Calculated properties

Task: estimate the HSE06 + one-dimensional multiphonon theory result for the carbon interstitial in Ge (spin state with total moment 1 μB for defect charge +1 and 0 μB for defect charge 0) (remark: the spin is unsure; from an extrapolated curve; such values missed their lab check badly, and real capture can be far faster).
Answer: hole capture cross section by direct multiphonon emission at 300 K for the defect in charge state 0 6.3e-15 cm², hole capture cross section by direct multiphonon emission at 150 K for the defect in charge state 0 1.2e-14 cm², hole capture cross section by direct multiphonon emission at 450 K for the defect in charge state 0 4.3e-15 cm², direct multiphonon hole capture coefficient at 300 K for the defect in charge state 0 1.2e-07 cm³/s and Ea(σp) near 300 K, q = 0 before capture -0.02 eV

Q: What does DD-PBE0 on r²SCAN geometries give for Rh interstitial in a-SiO2 (q = 0, mean over supercells) (remark: not checked against measurements; a learned potential made the glass)?
A: The migration energy barrier to a distance of 10 Å, referenced to the lowest site is 0.97 eV.

Q: What does HSE06 ΔSCF on r²SCAN+rVV10 geometries give for an O atom (in C5H2F6O2; bonded to C, and to Si of the surface; accepting an H bond from O) of reacted hexafluoroacetylacetone (enol) (inserted into a surface Si-Si bond) on OH/H-terminated Si(100)-(2×1) (one of each per dimer, all OH on the same side of the dimer row) (adsorbed at a surface density of 0.85 × 10¹⁴ per cm²) (remark: its lab check passed, but had no case like this; other products may be lower)?
A: The O 1s binding energy (referenced to the vacuum level of the adsorbate-free surface, calibrated to one measured line) is 536.76 eV.

Task: estimate the optB88-vdW//rev-vdW-DF2 result for the formation of TaF* and HF* from TaF2* and H* on the nitrogen-terminated (10-11) facet of ε-TaN (remark: the same calculation in rev-vdW-DF2 missed its lab check; freeing the products takes more than this barrier; only an estimate, as no saddle converged; a reactant or product has no intact minimum).
Answer: activation barrier with respect to the separately adsorbed reactants 2.85 eV

Task: estimate the rev-vdW-DF2 result for cyclo[CH2CHCHCHCH2CHCHCH]* + O* → cyclo[CCHCH2CHCHCHCH2CH]* + OH* on Rh(111).
Answer: d(C–H) at the transition state for the bond being cleaved 1.48 Å, length of the forming H-O bond in the transition state 1.25 Å, ν‡ (magnitude of the imaginary frequency, fixed slab) 1609 cm-1, net adsorbate charge at the transition state from Bader analysis -0.89 e and ΔZPE‡ (forward) -0.16 eV

Task: estimate the B2GP-PLYP-D3(BJ)//ωB97X-D3(BJ) result for the gas-phase dissociation ZnH(OSiMe3) → ZnH + OSiMe3 (remark: not checked against measurements).
Answer: energy required to break the bond at T = 0 K 4.70 eV

Task: estimate the PBEsol on rescaled r²SCAN geometries result for a free-standing 0.84 nm thick (001) film of NiSi in Pnma (12 atomic layers, both faces Si-terminated and cut 0.59 Å above the next Ni layer, with 5.9 O atoms/nm² adsorbed in an ordered layer on the top face) (remark: not checked against measurements).
Answer: E_ads per O atom (vs. ½ O2, negative = exothermic, ZPE excluded) -2.99 eV

Q: What does RPBE on rescaled rev-vdW-DF2 geometries give for one W atom filling a single Zr vacancy 1.1 Å beneath the Si-terminated (021) facet of ZrSi2 (axes c < a < b) (remark: the same calculation in rev-vdW-DF2 missed its lab check on pure metals)?
A: The reaction energy ΔE for host + W(s) → W-substituted host + Zr(s) is 1.67 eV and the segregation energy ΔE_seg referenced to a like site 4.6 Å beneath the surface (negative values favour this site) is -0.61 eV.

Q: What does r²SCAN+rVV10 on rev-vdW-DF2 geometries give for an ordered monolayer of the thiol C8H18S (R-SH → RS* + ½ H2, R = octyl) on (110) face of bare tantalum (5.21 molecules per square nanometre, with 2 in the computational cell) (remark: not checked against measurements)?
A: The per-molecule reaction energy ΔEr (from the uncoated surface and gaseous reactant, ΔEr < 0 favorable) is -3.48 eV and the substrate work function before coating is 5.02 eV.

Q: What does r²SCAN with HSE06 band edges + a hydrogenic model with r²SCAN's band mass give for the phosphorus interstitial in anatase (TiO2) (remark: a lower state may be missing; an unsure finite-size correction; the host's gap is unsure)?
A: The E(5+/4+) - E_VBM is 3.52 eV and the E_CBM - E(5+/4+) is 0.11 eV.

Q: What does DD-r²SCAN give for aluminum at the lanthanum position in hexagonal La2O3 in P-3m1 (lowest formation energy configuration for each q) (remark: not checked against measurements)?
A: The lowest principal elastic dipole moment at charge 0 (positive sign: defect expands the lattice) is -11.1 eV, the middle principal value of the elastic dipole tensor Pij at q = 0 (positive = expands the crystal) is -11.1 eV and the largest principal value of the elastic dipole tensor in charge state 0 (positive for lattice expansion) is 1.3 eV.

Q: What does r²SCAN with HSE06 band edges give for the iron interstitial in AlN (remark: a lower state may be missing)?
A: The most positive stable charge is 3 e.

Q: What does r²SCAN+rVV10 give for rutile TiO2 with 2 Y for Ti and 2 interstitial Li in 8 formula units (lowest arrangement found, stress-free, space group Ima2, the ideal rutile cell's axes a ≤ b) (remark: not checked against measurements)?
A: The cell parameter a is 4.834 Å, the b is 4.834 Å, the cell parameter along the c axis is 3.118 Å, the cell volume divided by the number of formula units is 36.27 Å³ and the largest absolute difference between a cell angle and 90° is 5.3 degrees.

Task: estimate the rev-vdW-DF2 result for CF2 adsorbed on Mo(110) (remark: some starts fell apart, so it may be short-lived).
Answer: nearest-neighbour F_ads–Mo_surf distance 2.41 Å, nearest-neighbour C_ads–Mo_surf distance 2.07 Å and F-C bond length of the adsorbed species 1.42 Å

Q: What does ωB97M-V//ωB97X-D3(BJ) give for the gas-phase dissociation NiCl2(SMe2)⁻ → NiCl(SMe2) + Cl⁻ (remark: not checked against measurements)?
A: The fragmentation energy at 0 K is 1.77 eV.

Task: estimate the r2SCAN meta-GGA result for a Zn atom (bonded to 4 O; 2.60 Å from the defect) at an O vacancy holding one H (charge -1; as H on metal; the missing O was bonded to 1 In and 2 Zn; nearest metals Zn at 1.6 Å, Zn at 1.9 Å, In at 2.0 Å, Zn at 3.0 Å and Zn at 3.1 Å) in amorphous In-Ga-Zn oxide (In:Ga:Zn = 1:1:2) (remark: such values missed their lab check; a learned potential made the glass; it may ionize in a larger cell; metals trap two of the electrons, and in HSE06 such forms are almost never as stable as charge +1).
Answer: ⁶⁷Zn quadrupole coupling constant (C_Q) 27.7 MHz and η (EFG) 0.13

Q: What does HSE06 hybrid DFT give for polar orthorhombic (space group No. 29) ZrO2 co-substituted with Gd (6.25% of cation sites) and Ge (3.12% of cation sites) plus compensating O-site vacancies (1.56% of O sites) (cell and ions relaxed to zero stress, single Zr29Gd2GeO63 SQS cell, single-domain state, 1 along the long axis, 3 along P measured from the fluorite phase) (remark: not checked against measurements)?
A: The elastic constant C44 is 70 GPa, the elastic constant C55 is 59 GPa and the elastic constant C66 is 96 GPa.

Q: What does HSE06 hybrid DFT give for the in-plane V_O–V_O complex in freestanding single-layer SnO (remark: an unsure charge correction; such values missed their lab check)?
A: The E(2+/+) - E_VBM is 1.22 eV, the E_CBM - E(2+/+) is 2.78 eV and the ε(+2/+1) − E_vac is -4.88 eV.

Task: estimate the ωB97X-D3(BJ) result for gaseous SiH3(NH2)⁺ (doublet, cation of: aminosilane).
Answer: maximum Hirshfeld spin population (α − β) of one monoatomic hydrogen ligand on the central silicon 0.06 and Hirshfeld spin population ρs(amido) 0.86

Q: What does CCSD(T)//ωB97X-D3(BJ) give for the gas-phase dissociative electron attachment e⁻ + BH(OMe)2 → B(OMe)2 + H⁻ (remark: not checked against measurements)?
A: The thermochemical onset at 0 K is 3.85 eV.

Q: What does LAK on r²SCAN geometries give for an O atom (neighbours In at 2.19 Å (which has 6 O), Zn at 2.21 Å (4 O), In at 2.24 Å (5 O), In at 2.27 Å (6 O), In at 2.41 Å (4 O); 2.98 Å from the defect) at an O vacancy (charge +1; the missing O was bonded to 3 In and 1 Zn; nearest metals In at 1.8 Å, In at 2.2 Å, Zn at 2.2 Å, In at 2.8 Å and In at 3.6 Å) in amorphous In-Zn oxide (In:Zn = 2:1) (remark: not checked against measurements; a learned potential made the glass; it may ionize in a larger cell; this form is never the stable one in HSE06)?
A: The isotropic hyperfine interaction constant of the ¹⁷O nucleus is -73.0 MHz, the ¹⁷O hyperfine principal value (smallest in magnitude) is -62.0 MHz, the ¹⁷O hyperfine tensor eigenvalue of second-largest magnitude is -62.0 MHz and the ¹⁷O hyperfine principal value (largest in magnitude) is -94.0 MHz.

Q: What does LC-ωPBE-D3(BJ)/SMD//B3LYP-D4 with no outer waters and a literature proton hydration energy give for H2O uptake by the [TeOF5]⁻ anion in aqueous solution yielding the [TeOF5(OH)]²⁻ dianion and H⁺ (remark: the same calculation in ωB97M-V/SMD missed its lab check; the method's mean absolute error on like measurements is 4.1 log units)?
A: The −log₁₀ Ka (T = 25 °C) is 18.5.

Q: What does r²SCAN on HSE06 geometries give for fluorine at the oxygen position neighboring the nitrogen interstitial in monoclinic HfO2 in P2_1/c (charge +1, spin 1/2, on the O site with 3 Hf at a mean 2.08 Å, about C1 symmetry, nucleus: O with 1 N at 1.39 Å and 3 Hf at 2.16 to 2.31 Å, 1.39 Å from the atom with the most spin) (remark: this charge is never the stable one)?
A: The ¹⁷O quadrupole coupling constant is -9.81 MHz and the net unpaired spin inside the atomic Voronoi polyhedron is 0.175 electrons.

Q: What does r²SCAN+rVV10 give for the reaction Si-Si + HF → Si-F + H-Si of one molecule with one Si-Si bond in hydrogenated amorphous silicon, with 10% H (modelled as H12Si108) (at one 2.37 Å bond picked as typical, with the attacked Si bonded to 4 Si, and the leaving Si to 4 Si at angles of 90°, 96° and 116° to the bond, with the molecule beside it, before it reacts) (remark: a learned potential made the glass)?
A: The partial charge of the attacked silicon from Bader analysis is -0.14 e, the Bader charge on the leaving Si atom is -0.08 e, the net Bader charge on the reacting molecule's F is -0.83 e and the net Bader charge on the transferring H is 0.63 e.